| compound | symmetry | system | method | remark | V(pristine) − V(with one vacancy) for the most weakly bound H atom [Å^3] |
|---|---|---|---|---|---|
| TbH3 | Pm-3n | element: H | r²SCAN | in a cell of 16 atoms | -0.8 |